Calculated properties

AlVO4 (space group #12), vacant Al site (Va_Al)
functional: DFT-HSE06
remark: further charges may be stable
(+/3-) charge transition level above the VBM: 1.69 eV
(+/3-) charge transition level below the CBM: 2.18 eV

Y2Cu2O2SeS (space group #99)
functional: GW (G0W0@r²SCAN)
theoretical E_g^dir: 2.67 eV
theoretical electronic band gap E_g with SOC included: 2.64 eV
theoretical minimum direct band gap with spin-orbit coupling: 2.64 eV

MnPt5 (space group #65)
functional: r²SCAN + spin-orbit coupling
orbital magnetic moment of manganese with spins along the b axis: 0.031 Bohr magnetons
Mn orbital magnetic moment (spin quantization axis along c): 0.031 Bohr magnetons

MnFe2AuN (space group #123)
functional: DFT-r2SCAN
gold electric field gradient (V_zz): -0.86 ×10²¹ V/m²
EFG asymmetry parameter η at the Au site: 0.00
magnitude of the Au quadrupole coupling constant: 11.3 MHz
position of the highest-frequency peak in the gold NQR spectrum: 5.66 MHz

HgScPuO6 (space group P-31c)
functional: DFT-r2SCAN
mercury electric field gradient (V_zz): 2.23 ×10²¹ V/m²
EFG asymmetry parameter η at the Hg site: 0.00
magnitude of the Hg quadrupole coupling constant: 20.9 MHz
position of the highest-frequency peak in the mercury NQR spectrum: 10.5 MHz

BiAuO2 (space group #166)
functional: DFT-r2SCAN
magnitude of the Au quadrupole coupling constant: 521 MHz
position of the highest-frequency peak in the gold NQR spectrum: 260 MHz

As0.733Sb1.267Te3 (space group #166), random-alloy phase
functional: DFT-HSE06
theoretical band gap bowing parameter: 0.48 eV

Ca3Al2As4 (space group #15), Al-on-As antisite defect (Al_As), 8f site, fractional coordinates 0.11, 0.33, 0.48
functional: r²SCAN with HSE06 band edges
(+/0) charge transition level above the VBM: 0.31 eV
(+/0) charge transition level below the CBM: 1.42 eV
(0/-) charge transition level above the VBM: 0.61 eV
(0/-) charge transition level below the CBM: 1.11 eV

HfSnSi2O7 (space group #5), Nb at the Hf position (Nb_Hf)
functional: r²SCAN with HSE06 band edges
(+/0) charge transition level below the CBM: 1.90 eV
(0/-) charge transition level below the CBM: 1.21 eV

Ni3Pt2 (space group #166)
functional: DFT-r2SCAN
average Bader volume per Ni atom: 11.0 Å^3
average Bader volume per Pt atom: 15.8 Å^3

NaBaP3O9 (space group #19), evaluated at temperature T = 300 K
functional: DFT-r2SCAN
percent of heat-carrying phonon scattering due to four-phonon processes: 9
percentage contribution of tunneling to thermal conductivity: 23

LiCeZr2N4 (space group #63)
functional: DFT-r2SCAN
number of electrons in occupied 2p states per N atom: 4.2
E_F-referenced center of mass of the occupied N 2p partial DOS: -3.56 eV

Fm-3m BaF2(111) on monolayer WSe2
functional: r²SCAN+rVV10
remark: an idealized interface; this method failed its lab check
relaxed-ion inverse interface capacitance: 6.3 m²/F
extra SiO₂-equivalent thickness with electronic and lattice screening: 2.2 Å

Ca6TeS4 (space group #63)
functional: r²SCAN+rVV10
energy above the convex hull: 83 meV/atom
electronic DOS g(E_F): 0.30 per eV per atom
band value of the electronic specific heat coefficient: 7.8 mJ/(mol K²)

C14 VBe2 (space group P63/mmc)
functional: r²SCAN + spin-orbit coupling
magnetocrystalline anisotropy constant: -0.079 MJ/m³
magneto-crystalline anisotropy energy E_MCA: -0.014 meV per magnetic atom

Pd2AuO4 (space group #88)
functional: DFT-r2SCAN
gold electric field gradient (V_zz): 2.86 ×10²¹ V/m²
EFG asymmetry parameter η at the Au site: 0.00
magnitude of the Au quadrupole coupling constant: 37.8 MHz
position of the highest-frequency peak in the gold NQR spectrum: 18.9 MHz